W3Ge2Si4 in Cm, +0.75% biaxial strain in the (100) plane by LDA -> energy relative to the unstrained cell 2.246 meV/atom, mean in-plane stress, positive in tension 3.990 GPa